At the DFT (r2SCAN) level, orthorhombic Li$_2$MgCl$_4$ (space group Imma) shows a magnetic moment of 0.00 μB/atom.